First-principles data

1. Cu3Sn [P63/mmc], Ni substituting for Cu, 1 in 18: HSE06 density of states within about 0.4 eV of the Fermi energy 0.234 states/eV per atom
2. UCu2As2 [P-3m1]: PBEsol a 4.002 Å, unit-cell parameter c 6.470 Å
3. PbBPO5 [P3_121], neutral Li_i defect, 24-atom simulation cell, with respect to the elemental phases: SevenNet-0 (machine-learned potential) formation energy -0.8 eV
4. Mo2VS3Se3 [Cm], nanosheet, 1L: r2SCAN+D3(BJ) ⟨dNN⟩ 2.415 Å, thickness between the outermost atoms 3.361 Å, a 3.244 Å, lattice parameter b 16.86 Å
5. Ga4BNP4 [Cm], (0 1 0) surface plane, thickness t = 3.6 Å: r2SCAN+D3(BJ)-ATM ionization potential (IP) 5.7 eV
6. Y3SbO7 [Cmcm], Sn_Sb defect, 1 in every 4 substituted: HSE06 (remark: doubtful: it includes the strain energy of another functional's geometry) ΔE_sub 2.5 eV
7. LiAuH2 [R-3m], (11-20) surface plane, thickness t = 11.0 Å: HSE06 slab thickness between the outermost nuclei 9.883 Å, closest atom–atom distance 1.644 Å
8. Co3Ag3Cu [R3m]: PBEsol density of states within about 0.2 eV of the Fermi energy 0.693 states/eV per atom, spin polarization near the Fermi level -56.75 %, maximum spin magnetic moment on a single atom 1.763 Bohr magnetons
9. Ta2Mn3Si [P6_3/mmc], (10-10) surface plane, thickness t = 12.5 Å: HSE06 (remark: doubtful: the cells may be in different spin or electronic states, so their differences needn't come from the stated change) spin polarization near the Fermi level -7.84 %
10. Zr2NbAu [P4/mmm], (1 1 0) surface plane, thickness t = 4.8 Å: PBEsol (remark: doubtful) density of states within about 0.2 eV of the Fermi energy 1.111 states/eV per atom
11. CaMgZn2Al2 [P-3m1], Hg_Zn defect, 1 in every 12 substituted: r2SCAN ΔE_sub -0.1 eV
12. CaCu2Al [P6_3/mmc], neutral Cu_Al defect, 32-atom simulation cell, with respect to the elemental phases: PBEsol (remark: doubtful) formation energy 0.8 eV
13. Zr3N [R-3c], neutral V_N defect, 32-atom supercell, N-rich conditions: PET-OMat-S (machine-learned potential) formation energy 4.1 eV
14. NiAl2O4 [Fd-3m]: LDA density of states within about 0.4 eV of the Fermi energy 0.451 states/eV per atom, spin polarization near the Fermi level -99.64 %, maximum spin magnetic moment on a single atom 1.583 Bohr magnetons
15. La2AgSn2 [P4/mbm], (1 0 0) surface plane, thickness t = 11.4 Å: HSE06 calculated band gap Eg 0.0 eV
16. Heusler ScPd2In, (1 1 0) surface plane, thickness t = 9.2 Å: HISS calculated band gap Eg 0.0 eV